Relaxed structures from a DFT study of the reaction GaCl(g) → GaCl* (adsorption of a growth species) on clean InAs(110)

They can include metastable forms and reference structures, such as a clean host or a free molecule. Learned potentials proposed many of the starting structures, and made any amorphous part.

A slab (As30ClGaH12In30), relaxed in r2SCAN+rVV10 with the first 24 atoms held:
74
Lattice="12.9031 0 0 0 12.1652 0 0 0 25" pbc="T T F"
H 0 1.01 6
H 4.301 1.01 6
H 8.602 1.01 6
H 0 7.093 6
H 4.301 7.093 6
H 8.602 7.093 6
H 2.151 3.679 6.18
H 6.452 3.679 6.18
H 10.753 3.679 6.18
H 2.151 9.761 6.18
H 6.452 9.761 6.18
H 10.753 9.761 6.18
In 0 0 7.429
In 4.301 0 7.429
In 8.602 0 7.429
As 2.151 4.562 7.429
As 6.452 4.562 7.429
As 10.753 4.562 7.429
In 0 6.083 7.429
In 4.301 6.083 7.429
In 8.602 6.083 7.429
As 2.151 10.645 7.429
As 6.452 10.645 7.429
As 10.753 10.645 7.429
In 2.147 2.949 9.536
In 6.46 2.955 9.542
In 10.75 2.957 9.542
In 2.149 9.019 9.517
In 6.453 9.03 9.537
In 10.75 9.035 9.542
As 4.307 1.438 9.596
As 8.604 1.428 9.605
As 12.897 1.432 9.604
As 4.303 7.504 9.606
As 8.604 7.501 9.614
As 12.899 7.505 9.608
As 2.146 4.413 11.731
As 6.466 4.417 11.743
In 4.307 5.925 11.697
In 12.897 5.947 11.713
In 8.617 5.952 11.727
As 6.466 10.528 11.722
As 10.737 10.524 11.738
As 2.147 10.578 11.658
In 4.329 12.072 11.709
In 8.601 12.09 11.745
In 12.872 12.073 11.725
As 10.758 4.404 11.753
As 0.01 7.478 13.839
As 4.305 7.496 13.794
In 2.151 9.008 13.763
As 0.013 1.418 13.9
As 4.305 1.462 13.852
As 8.587 1.479 13.901
As 8.605 7.502 13.869
In 6.452 9.023 13.922
In 10.77 9.007 13.936
In 2.15 3.001 13.999
In 6.426 3.043 14.041
In 10.768 2.991 14.036
In 4.456 11.643 15.499
In 8.635 11.624 15.534
In 8.584 5.565 15.621
In 12.812 11.58 15.562
In 0.019 5.695 15.781
In 4.196 5.771 15.788
As 2.226 10.38 16.1
As 2.132 4.231 16.292
As 10.752 4.308 16.327
As 6.377 4.374 16.339
As 6.508 10.288 16.273
As 10.725 10.255 16.302
Ga 2.769 8.011 17.062
Cl 0.503 7.536 17.657

A slab (As30ClGaH12In30), relaxed in r2SCAN+rVV10 with the first 24 atoms held:
74
Lattice="12.9031 0 0 0 12.1652 0 0 0 25" pbc="T T F"
H 0 1.01 6
H 4.301 1.01 6
H 8.602 1.01 6
H 0 7.093 6
H 4.301 7.093 6
H 8.602 7.093 6
H 2.151 3.679 6.18
H 6.452 3.679 6.18
H 10.753 3.679 6.18
H 2.151 9.761 6.18
H 6.452 9.761 6.18
H 10.753 9.761 6.18
In 0 0 7.429
In 4.301 0 7.429
In 8.602 0 7.429
As 2.151 4.562 7.429
As 6.452 4.562 7.429
As 10.753 4.562 7.429
In 0 6.083 7.429
In 4.301 6.083 7.429
In 8.602 6.083 7.429
As 2.151 10.645 7.429
As 6.452 10.645 7.429
As 10.753 10.645 7.429
In 2.146 2.945 9.535
In 6.456 2.936 9.517
In 10.756 2.953 9.541
In 2.138 9.036 9.54
In 6.456 9.03 9.535
In 10.758 9.042 9.544
As 4.299 1.422 9.606
As 8.609 1.42 9.61
As 12.899 1.417 9.615
As 4.295 7.522 9.594
As 8.611 7.516 9.602
As 12.899 7.507 9.608
As 2.138 4.439 11.724
As 10.77 4.44 11.739
As 6.458 4.498 11.657
In 0.006 6.003 11.749
In 4.272 5.987 11.704
In 8.638 5.991 11.723
As 2.134 10.498 11.744
As 6.457 10.494 11.729
In 4.293 12.004 11.693
In 8.607 12.029 11.717
In 12.891 12.037 11.733
As 10.748 10.49 11.757
As 4.3 1.407 13.793
As 8.591 1.392 13.844
In 6.451 2.924 13.758
As 4.295 7.541 13.849
As 12.899 1.418 13.875
In 2.153 2.933 13.925
In 10.731 2.922 13.937
As 8.589 7.5 13.899
As 0.014 7.559 13.904
In 2.176 9.122 14.042
In 6.45 9.082 13.997
In 10.736 9.074 14.039
In 12.877 5.539 15.539
In 4.145 5.561 15.5
In 8.702 5.5 15.56
In 0.021 11.645 15.632
In 8.584 11.778 15.794
In 4.412 11.859 15.799
As 6.379 4.304 16.093
As 2.1 4.201 16.276
As 10.784 4.172 16.302
As 6.47 10.309 16.293
As 10.755 10.387 16.333
As 2.231 10.454 16.342
Ga 5.832 1.948 17.048
Cl 8.094 1.454 17.657

A slab (As30ClGaH12In30), relaxed in r2SCAN+rVV10 with the first 24 atoms held:
74
Lattice="12.9031 0 0 0 12.1652 0 0 0 25" pbc="T T F"
H 0 1.01 6
H 4.301 1.01 6
H 8.602 1.01 6
H 0 7.093 6
H 4.301 7.093 6
H 8.602 7.093 6
H 2.151 3.679 6.18
H 6.452 3.679 6.18
H 10.753 3.679 6.18
H 2.151 9.761 6.18
H 6.452 9.761 6.18
H 10.753 9.761 6.18
In 0 0 7.429
In 4.301 0 7.429
In 8.602 0 7.429
As 2.151 4.562 7.429
As 6.452 4.562 7.429
As 10.753 4.562 7.429
In 0 6.083 7.429
In 4.301 6.083 7.429
In 8.602 6.083 7.429
As 2.151 10.645 7.429
As 6.452 10.645 7.429
As 10.753 10.645 7.429
In 2.135 2.944 9.533
In 6.468 2.947 9.537
In 10.751 2.965 9.547
In 2.151 9.028 9.534
In 6.455 9.019 9.519
In 10.76 9.041 9.546
As 4.302 1.446 9.593
As 8.614 1.425 9.607
As 12.892 1.426 9.608
As 0 7.499 9.618
As 4.301 7.502 9.595
As 8.612 7.503 9.617
As 2.128 4.398 11.742
As 6.467 4.404 11.738
In 4.29 5.895 11.658
In 8.61 5.949 11.731
In 12.897 5.947 11.735
As 2.153 10.542 11.709
As 10.771 10.543 11.737
As 6.461 10.565 11.668
In 0.017 12.091 11.749
In 4.297 12.083 11.708
In 8.619 12.074 11.741
As 10.75 4.395 11.769
As 4.283 7.463 13.726
In 6.397 8.988 13.78
As 0.063 1.445 13.932
As 8.562 1.4 13.937
As 4.306 1.479 13.864
As 0.01 7.507 13.866
As 8.592 7.507 13.864
In 2.178 9.018 13.888
In 10.755 9.013 13.92
In 10.763 2.916 14.02
In 6.443 3.037 14.042
In 2.2 3.076 14.075
In 4.186 11.658 15.516
In 8.632 5.542 15.594
In 0.057 5.564 15.617
In 8.648 11.547 15.597
In 12.888 11.58 15.57
In 4.397 5.989 15.899
As 6.338 10.287 16.117
As 6.45 4.345 16.324
As 10.794 4.27 16.299
As 10.766 10.231 16.301
As 2.149 10.253 16.261
As 2.271 4.425 16.358
Ga 4.994 8.315 17.335
Cl 4.926 9.029 19.385

A slab (As30ClGaH12In30), relaxed in r2SCAN+rVV10 with the first 24 atoms held:
74
Lattice="12.9031 0 0 0 12.1652 0 0 0 25" pbc="T T F"
H 0 1.01 6
H 4.301 1.01 6
H 8.602 1.01 6
H 0 7.093 6
H 4.301 7.093 6
H 8.602 7.093 6
H 2.151 3.679 6.18
H 6.452 3.679 6.18
H 10.753 3.679 6.18
H 2.151 9.761 6.18
H 6.452 9.761 6.18
H 10.753 9.761 6.18
In 0 0 7.429
In 4.301 0 7.429
In 8.602 0 7.429
As 2.151 4.562 7.429
As 6.452 4.562 7.429
As 10.753 4.562 7.429
In 0 6.083 7.429
In 4.301 6.083 7.429
In 8.602 6.083 7.429
As 2.151 10.645 7.429
As 6.452 10.645 7.429
As 10.753 10.645 7.429
In 2.146 2.941 9.526
In 6.455 2.942 9.528
In 10.752 2.963 9.548
In 2.132 9.027 9.534
In 6.47 9.027 9.533
In 10.752 9.045 9.546
As 4.301 1.422 9.591
As 8.611 1.419 9.618
As 12.893 1.419 9.617
As 4.301 7.532 9.588
As 8.615 7.507 9.61
As 12.89 7.507 9.61
In 4.301 11.964 11.64
As 2.146 4.476 11.684
As 6.455 4.475 11.687
As 10.751 4.467 11.739
In 4.301 6.004 11.7
As 2.124 10.484 11.735
As 6.476 10.483 11.735
In 8.616 12.028 11.73
In 12.887 12.028 11.729
In 0.001 6.006 11.753
In 8.599 6.008 11.755
As 10.752 10.462 11.78
As 4.301 1.38 13.69
In 2.195 2.921 13.824
In 6.405 2.922 13.83
As 4.3 7.591 13.838
As 0.009 1.431 13.855
As 8.591 1.431 13.856
In 10.752 2.933 13.914
As 0.059 7.491 13.959
As 8.542 7.492 13.96
In 10.752 8.981 14.038
In 2.171 9.153 14.061
In 6.43 9.153 14.061
In 4.303 5.61 15.481
In 8.607 5.446 15.603
In 12.892 5.447 15.603
In 0.007 11.65 15.601
In 8.591 11.65 15.601
In 4.298 12.093 15.871
As 2.262 4.164 16.189
As 6.339 4.162 16.196
As 10.75 4.128 16.307
As 10.751 10.362 16.301
As 2.212 10.494 16.339
As 6.385 10.495 16.34
Ga 4.277 2.36 17.3
Cl 4.28 3.149 19.326

A slab (As30ClGaH12In30), relaxed in r2SCAN+rVV10 with the first 24 atoms held:
74
Lattice="12.9031 0 0 0 12.1652 0 0 0 25" pbc="T T F"
H 0 1.01 6
H 4.301 1.01 6
H 8.602 1.01 6
H 0 7.093 6
H 4.301 7.093 6
H 8.602 7.093 6
H 2.151 3.679 6.18
H 6.452 3.679 6.18
H 10.753 3.679 6.18
H 2.151 9.761 6.18
H 6.452 9.761 6.18
H 10.753 9.761 6.18
In 0 0 7.429
In 4.301 0 7.429
In 8.602 0 7.429
As 2.151 4.562 7.429
As 6.452 4.562 7.429
As 10.753 4.562 7.429
In 0 6.083 7.429
In 4.301 6.083 7.429
In 8.602 6.083 7.429
As 2.151 10.645 7.429
As 6.452 10.645 7.429
As 10.753 10.645 7.429
In 2.15 2.953 9.539
In 6.452 2.959 9.542
In 10.752 2.959 9.542
In 2.15 9.021 9.524
In 6.466 9.025 9.531
In 10.739 9.025 9.531
As 4.303 1.426 9.603
As 8.602 1.432 9.599
As 12.901 1.426 9.603
As 4.308 7.517 9.599
As 8.602 7.487 9.637
As 12.896 7.516 9.599
As 2.151 4.478 11.7
As 6.45 4.455 11.722
As 10.755 4.455 11.723
In 4.308 5.995 11.723
In 12.897 5.995 11.724
As 2.15 10.475 11.726
As 6.456 10.497 11.731
As 10.748 10.498 11.73
In 0.011 12.018 11.693
In 4.29 12.018 11.693
In 8.602 12.035 11.692
In 8.602 5.985 11.803
As 0.028 1.446 13.785
As 4.273 1.445 13.785
As 8.602 1.487 13.776
In 2.151 2.997 13.908
In 6.419 2.967 13.926
In 10.785 2.968 13.926
As 4.312 7.507 13.901
As 12.892 7.507 13.901
In 2.151 9.028 13.977
In 6.475 9.026 13.957
In 10.73 9.026 13.957
As 8.602 7.43 14.054
In 0.075 11.685 15.517
In 4.228 11.685 15.517
In 8.602 11.738 15.493
In 4.312 5.503 15.578
In 12.891 5.503 15.578
In 8.601 5.436 15.893
As 6.441 10.45 16.233
As 10.765 10.451 16.232
As 6.383 4.108 16.28
As 10.82 4.109 16.281
As 2.15 4.221 16.26
As 2.151 10.337 16.293
Ga 8.606 8.706 16.908
Cl 8.597 6.628 18.207
